dehydrated amorphous SiO2 with strained, exposed Si sites and 1.4 free OH/nm², C atom (in C6H16NSi; bonded to 3 H and C; one of 4 alike) of reacted SiH3(NiPr2) (split into C6H16NSi (on O) and H (on Si)), at a coverage of 0.69/nm²
functional: r²SCAN+rVV10
remark: one small patch, and a learned potential made the glass; the surface is metastable, as it has a lower form; other products may be lower
d(C–H): 1.09 Å
bonded C–C distance: 1.53 Å
height above the topmost non-hydrogen atom of the adsorbate-free surface: 1.4 Å

2H-WSe2 [P63/mmc, #194], ruthenium in an interstitial position (Ru_i), chemical potentials referenced to the elemental phases
functional: HSE06
remark: a lower state may be missing; a hybrid suits this metal reservoir poorly; not checked against measurements
midgap formation energy: 3.46 eV
defect charge state q (EF at midgap): 0.00 e
formation energy at the VBM for charge state +2: 2.56 eV
formation energy at the VBM for charge state +1: 2.83 eV
formation energy at the VBM for charge state 0: 3.46 eV
formation energy at the VBM for charge state -1: 4.54 eV

amorphous Ga-Zn oxide (Ga:Zn = 1:5), Zn atom (neighbours O at 1.87, 1.94 and 2.02 Å; nearest metal Zn at 2.65 Å; 2.05 Å from the defect) at an O vacancy (charge +1; the missing O was bonded to 1 Ga and 3 Zn; nearest metals Zn at 1.4 Å, Zn at 2.1 Å, Zn at 2.2 Å, Ga at 2.3 Å and Zn at 3.4 Å)
functional: HSE06 on r²SCAN geometries
remark: not checked against measurements; a learned potential made the glass; the isotropic part lacks core polarization; this form is never the stable one in HSE06
⁶⁷Zn Fermi contact coupling constant: 185 MHz
principal ⁶⁷Zn HFCC (smallest in magnitude): 173 MHz
principal ⁶⁷Zn hyperfine coupling constant of intermediate magnitude: 176 MHz
largest-magnitude ⁶⁷Zn A-tensor principal component: 207 MHz

amorphous ternary oxide containing indium and zinc in a mole ratio of 1 to 2, O atom (bonded to 2 In and 2 Zn; 3.24 Å from the defect) at interstitial H (charge -1; as a hydroxyl; nearest metals Zn at 2.4 Å, In at 2.4 Å, In at 2.8 Å, Zn at 3.0 Å and In at 3.0 Å)
functional: r2SCAN
remark: such values missed their lab check; a learned potential made the glass; it may ionize in a larger cell; metals trap two of the electrons, and in HSE06 such forms are almost never as stable as charge +1
C_Q (e²qQ/h) of ¹⁷O: 2.05 MHz
η (EFG): 0.77

non-crystalline TiO2 with 4.1 surface OH groups per square nanometer, reaction O-H* + Hf(NMe2)4 → O-Hf(NMe2)3* + HNMe2 (Hf(NMe2)4 = tetrakis(dimethylamido)hafnium) at a full inhibitor layer of pyridine (bound by pyridine + H* → C5H6N*; 1.4 per nm²), A = 1.46 nm², P = 10 Pa
functional: transition-state theory on r²SCAN+rVV10
remark: not checked against measurements; includes a rearrangement of the surface; one patch of a glass that a learned potential made; the reference layer relaxed to a lower form; with estimated vibrations
Ea,des of the gaseous product at 250 °C (Arrhenius): 0.74 eV
base-10 logarithm of the Arrhenius A factor for release of the gaseous product from the surface, in s⁻¹, at 250 °C: 18.0
lg(k_des/s⁻¹) for gaseous product desorption, T = 250 °C: 10.9

gas-phase dissociation SnCl3(OiPr)⁻ → SnCl2(OiPr)⁻ + Cl
functional: ωB97M-V//ωB97X-D3(BJ)
remark: not checked against measurements
reaction energy for dissociation at 0 K: 1.98 eV

w-Zn0.67Mg0.33O containing uncompensated V_O at 6.25% of the O sites, fully relaxed, single Zn32Mg16O45 SQS
functional: LDA
remark: not checked against measurements
√(C33^D/ρ): 6.45 km/s

unsaturated Si bond (backing atoms Ge, Ge, Si) in the vicinity of the boundary between HfO2/SiO2 and Si0.75Ge0.25(001) constrained to the Si in-plane lattice parameter, 0.6 Å into the Si0.75Ge0.25 from interface 4, the lower (001) face of Si0.75Ge0.25 against SiO2, total charge -1, reaction: Si-H + H in a bond of the channel → bare Si + H2
functional: HISS
remark: one path at one site in one model; the bonds that change differ from those named; the same calculation in HSE06 missed its lab check
energy of the initial state relative to the neutral dangling bond alone, H2 in the gas and an electron at the conduction edge of Si0.75Ge0.25: -0.85 eV
energy of the transition state relative to the neutral dangling bond alone, H2 in the gas and an electron at the conduction edge of Si0.75Ge0.25: 0.43 eV
energy of the final state relative to the neutral dangling bond alone, H2 in the gas and an electron at the conduction edge of Si0.75Ge0.25: -0.04 eV